Simulation summary

supported Ru_3 cluster on the θ-TaN(0001) surface with a complete NH layer in the next N positions, minimum-energy surface-parallel geometry / PBEsol (remark: an idealized termination) / min. d(Ru–Ru), intracluster 2.21 angstrom / d_min to surface H 1.93 angstrom / Bader net charge on the supported cluster (positive = electron-deficient) 0.87 e / Hirshfeld-partitioned net spin moment on the supported cluster 0.0 μ_B / E_adh, frozen free-cluster reference (positive = bound) 3.50 eV
2-atom Ru cluster on the clean buckled-dimer Ge(100)-p(2×2) surface, most stable isomer identified, with any surface reaction / r2SCAN+rVV10 (remark: an atom lies within the surface; it reacts with the surface, and a lower structure may well be missing) / min. d(Ru–Ru), intracluster 2.96 angstrom / d_min to surface Ge 2.31 angstrom / Bader net charge on the supported cluster (positive = electron-deficient) -0.80 e / Hirshfeld-partitioned net spin moment on the supported cluster 0.0 μ_B / E_adh, frozen free-cluster reference (positive = bound) 8.86 eV
supported Ru_2 cluster on bare α-MoO3(010), minimum-energy surface-parallel geometry / r2SCAN+rVV10 / min. d(Ru–Ru), intracluster 2.25 angstrom / d_min to surface O 1.95 angstrom / Bader net charge on the supported cluster (positive = electron-deficient) 1.39 e / Hirshfeld-partitioned net spin moment on the supported cluster 0.0 μ_B / E_adh, frozen free-cluster reference (positive = bound) 5.88 eV
Ru2 cluster on a (101)-oriented α-cristobalite SiO2 substrate with an areal density of 4.9 Si-CH3/nm², minimum-energy surface-parallel geometry / r2SCAN+rVV10 (remark: its magnetic state differs between methods; the flat form isn't level) / min. d(Ru–Ru), intracluster 2.16 angstrom / d_min to surface H 1.97 angstrom / Bader net charge on the supported cluster (positive = electron-deficient) 0.07 e / Hirshfeld-partitioned net spin moment on the supported cluster 2.1 μ_B / E_adh, frozen free-cluster reference (positive = bound) 0.47 eV
a 4-atom Ru cluster on monolayer MoS2, lowest flat-lying form / r2SCAN+rVV10 / min. d(Ru–Ru), intracluster 2.23 angstrom / d_min to surface S 2.13 angstrom / Bader net charge on the supported cluster (positive = electron-deficient) 0.89 e / Hirshfeld-partitioned net spin moment on the supported cluster 2.0 μ_B / E_adh, frozen free-cluster reference (positive = bound) 5.89 eV
6-atom ruthenium nucleus on the clean monoclinic ZrO2(-111) surface, minimum-energy surface-parallel geometry / r2SCAN+rVV10 (remark: the flat form isn't level) / min. d(Ru–Ru), intracluster 2.25 angstrom / d_min to surface O 2.02 angstrom / Bader net charge on the supported cluster (positive = electron-deficient) 0.46 e / Hirshfeld-partitioned net spin moment on the supported cluster 1.8 μ_B / E_adh, frozen free-cluster reference (positive = bound) 7.76 eV
supported Ru_2 cluster on bare α-Al2O3(0001), minimum-energy surface-parallel geometry / r2SCAN+rVV10 (remark: the flat form isn't level) / min. d(Ru–Ru), intracluster 2.18 angstrom / d_min to surface O 2.04 angstrom / Bader net charge on the supported cluster (positive = electron-deficient) -0.10 e / Hirshfeld-partitioned net spin moment on the supported cluster 2.2 μ_B / E_adh, frozen free-cluster reference (positive = bound) 3.26 eV
Cu(100)-supported Ru4 cluster, minimum-energy surface-parallel geometry / r2SCAN+rVV10 / min. d(Ru–Ru), intracluster 2.36 angstrom / d_min to surface Cu 2.56 angstrom / Bader net charge on the supported cluster (positive = electron-deficient) -0.17 e / Hirshfeld-partitioned net spin moment on the supported cluster 5.6 μ_B / E_adh, frozen free-cluster reference (positive = bound) 10.28 eV